DFT results

DFT (PBEsol) run on tetragonal Cs2RbI3 (I4/mmm), (110) slab, 15.1 Å slab finished: E_surf = 0.07 J/m^2
MACE-MPA-0 (machine-learned potential) run on phenacite-type germanium nitride, (0001) slab, 7.8 Å slab finished: E_surf = 1.77 J/m^2
DFT (PBE) run on trigonal Ni6AuCu2Sn3 (P-3m1), (10-10) slab, 10.9 Å slab (remark: doubtful: it includes the strain energy of another functional's geometry) finished: E_surf = 1.25 J/m^2
DFT (PBE) run on Ta2AsP (Imm2), (010) surface, 5.1 Å film finished: E_surf = 2.59 J/m^2
DFT (r2SCAN) run on tetragonal CoNiSi4 (I41/amd), (110) slab, 7.5 Å slab (remark: doubtful: it includes the strain energy of another functional's geometry) finished: E_surf = 1.73 J/m^2
DFT (r2SCAN) run on tetragonal ditantalum silicide (I4/mcm), (101) slab, 9.8 Å slab (remark: doubtful: it includes the strain energy of another functional's geometry) finished: E_surf = 2.75 J/m^2
DFT (PBEsol) run on HgTe (F-43m), (110) surface, 4.7 Å film (remark: doubtful: it includes the strain energy of another functional's geometry) finished: E_surf = 0.15 J/m^2
DFT (r2SCAN) run on rhombohedral cesium oxide (R-3m), (11-20) slab, 10.7 Å slab (remark: doubtful: it includes the strain energy of another functional's geometry) finished: E_surf = 0.21 J/m^2
r2SCAN+D3(BJ) run on rhombohedral strontium subnitride (R-3m), (11-20) slab, 3.8 Å slab (remark: doubtful: it includes the strain energy of another functional's geometry) finished: E_surf = 0.56 J/m^2
EAM (force field) run on CoFe (Cmmm), (100) surface, 9.7 Å film finished: E_surf = 2.00 J/m^2
DFT (r2SCAN) run on rhombohedral Sn2Si3C2Ge3 (R3m), (11-20) slab, 5.6 Å slab finished: E_surf = 0.67 J/m^2
DFT (PBEsol) run on Hg2PBr (R3m), (11-20) surface, 8.6 Å film finished: E_surf = 0.10 J/m^2
DFT (PBEsol) run on Au2SnTe3 (Imm2), (100) surface, 4.6 Å film finished: E_surf = 0.23 J/m^2
DFT (PBEsol) run on orthorhombic Pt2GeSi (Pmn21), (100) slab, 7.3 Å slab (remark: doubtful: it includes the strain energy of another functional's geometry) finished: E_surf = 1.49 J/m^2
DFT (PBE) run on tetragonal RhCu2 (I4/mmm), (001) slab, 10.9 Å slab finished: E_surf = 1.53 J/m^2
DFT (PBEsol) run on orthorhombic Cu2NiSn (Pmmn), (100) slab, 6.4 Å slab finished: E_surf = 1.26 J/m^2
rigid-ion Morse (force field) run on rhombohedral BaSrO2 (R-3m), (11-20) slab, 5.7 Å slab finished: E_surf = 1.02 J/m^2
PET-OMat-S (machine-learned potential) run on orthorhombic CuS (Cmcm), (001) surface, 13.7 Å film finished: E_surf = 0.59 J/m^2
PET-MAD-S 1.6 (machine-learned potential) run on epsilon-Ag3Sn (Pmmn), (100) slab, 4.9 Å slab finished: E_surf = 0.68 J/m^2
PET-OMAD-S (machine-learned potential) run on trigonal Ti4Al2CN (P-3m1), (11-20) slab, 4.5 Å slab finished: E_surf = 2.49 J/m^2
PBE+D3(BJ) run on tetragonal Mg3SSe2 (I-4m2), (100) slab, 4.1 Å slab (remark: doubtful: it includes the strain energy of another functional's geometry) finished: E_surf = 0.62 J/m^2
DFT (PBEsol) run on rhombohedral AuAg (R-3m), (10-10) slab, 4.2 Å slab (remark: doubtful: it includes the strain energy of another functional's geometry) finished: E_surf = 1.36 J/m^2
SevenNet-0 (machine-learned potential) run on orthorhombic ZnAsS (Pnma), (010) slab, 5.5 Å slab finished: E_surf = 0.29 J/m^2
PET-MAD-S 1.6 (machine-learned potential) run on orthorhombic ZrTiN (Cmmm), (100) slab, 6.9 Å slab finished: E_surf = 2.17 J/m^2